| Formula | Case | Theory | Remark | Distance from the attacked Si to the leaving N [Å] | Distance from the attacked Si to the molecule's Br [Å] | Distance from the molecule's Br to the transferred H [Å] | Distance from the leaving N to the transferred H [Å] |
|---|---|---|---|---|---|---|---|
| Si40O40N18C10H14 model of amorphous SiOCN with 11 at.% hydrogen | reaction Si-N + HBr → Si-Br + H-N of one molecule with one Si-N bond, at one 1.74 Å bond picked as typical, with the attacked Si bonded to 3 O and 1 N, and the leaving N to 1 H and 2 Si at angles of 107° and 139° to the bond, in the product | r2SCAN+rVV10 | the glass is a bond-switching model; the attacked bond doesn't fully break | 2.00 | 2.46 | 2.82 | 1.04 |